Q: What does r2SCAN give for NbMnFeSn (F-43m)?
A: The bulk over shear modulus is 1.88, the longitudinal sound speed is 5.17 km/s, the transverse sound speed is 2.89 km/s, the mean sound speed is 3.21 km/s, the Debye temperature is 384 K and the minimum lattice thermal conductivity is 0.98 W/(m K).

Task: estimate the r2SCAN result for monoclinic AgMgSe$_2$O$_6$ (C2/m).
Answer: bulk over shear modulus 2.28, longitudinal sound speed 4.34 km/s, transverse sound speed 2.28 km/s, mean sound speed 2.55 km/s, Debye temperature 311 K and minimum lattice thermal conductivity 0.83 W/(m K)

Task: estimate the r2SCAN+rVV10 result for Sn3TeSe2 (P-3m1) (remark: metallic, and in good metals electrons carry most of the heat).
Answer: bulk over shear modulus 1.63, longitudinal sound speed 3.91 km/s, transverse sound speed 2.27 km/s, mean sound speed 2.52 km/s, Debye temperature 246 K and minimum lattice thermal conductivity 0.51 W/(m K)

Task: estimate the r2SCAN+U result for tetragonal MoTa$_2$O$_6$ (P4$_2$/mnm).
Answer: bulk over shear modulus 2.43, longitudinal sound speed 6.39 km/s, transverse sound speed 3.29 km/s, mean sound speed 3.69 km/s, Debye temperature 480 K and minimum lattice thermal conductivity 1.4 W/(m K)

Task: estimate the r2SCAN result for Ba2Ca5 (R-3m) (remark: metallic, and in good metals electrons carry most of the heat).
Answer: bulk over shear modulus 1.73, longitudinal sound speed 3.23 km/s, transverse sound speed 1.85 km/s, mean sound speed 2.05 km/s, Debye temperature 168 K and minimum lattice thermal conductivity 0.29 W/(m K)

Q: What does r2SCAN give for TiNb3In2C2 (P3m1) (remark: metallic, and in good metals electrons carry most of the heat)?
A: The bulk over shear modulus is 1.60, the longitudinal sound speed is 6.21 km/s, the transverse sound speed is 3.63 km/s, the mean sound speed is 4.02 km/s, the Debye temperature is 479 K and the minimum lattice thermal conductivity is 1.2 W/(m K).

Task: estimate the r2SCAN result for orthorhombic InPtCa (Pnma) (remark: metallic, and in good metals electrons carry most of the heat).
Answer: bulk over shear modulus 2.87, longitudinal sound speed 3.72 km/s, transverse sound speed 1.81 km/s, mean sound speed 2.04 km/s, Debye temperature 215 K and minimum lattice thermal conductivity 0.51 W/(m K)

Q: What does r2SCAN+rVV10 give for trigonal Mn$_2$CaSb$_2$ (P-3m1)?
A: The bulk over shear modulus is 1.74, the longitudinal sound speed is 4.12 km/s, the transverse sound speed is 2.35 km/s, the mean sound speed is 2.61 km/s, the Debye temperature is 263 K and the minimum lattice thermal conductivity is 0.56 W/(m K).

Q: What does r2SCAN give for orthorhombic AuGe$_2$ (Pnnm) (remark: metallic, and in good metals electrons carry most of the heat)?
A: The bulk over shear modulus is 3.48, the longitudinal sound speed is 3.50 km/s, the transverse sound speed is 1.59 km/s, the mean sound speed is 1.80 km/s, the Debye temperature is 198 K and the minimum lattice thermal conductivity is 0.51 W/(m K).

Q: What does r2SCAN give for monoclinic RuNiP$_6$ (C2/m) (remark: metallic, and in good metals electrons carry most of the heat)?
A: The bulk over shear modulus is 1.44, the longitudinal sound speed is 7.89 km/s, the transverse sound speed is 4.74 km/s, the mean sound speed is 5.24 km/s, the Debye temperature is 626 K and the minimum lattice thermal conductivity is 1.6 W/(m K).

Q: What does r2SCAN give for CoMnN2 (I-42d) (remark: metallic, and in good metals electrons carry most of the heat)?
A: The bulk over shear modulus is 2.91, the longitudinal sound speed is 6.57 km/s, the transverse sound speed is 3.19 km/s, the mean sound speed is 3.59 km/s, the Debye temperature is 491 K and the minimum lattice thermal conductivity is 1.5 W/(m K).

Task: estimate the r2SCAN+rVV10 result for SnAs4Te7 (P-3m1).
Answer: bulk over shear modulus 1.47, longitudinal sound speed 3.31 km/s, transverse sound speed 1.97 km/s, mean sound speed 2.19 km/s, Debye temperature 213 K and minimum lattice thermal conductivity 0.43 W/(m K)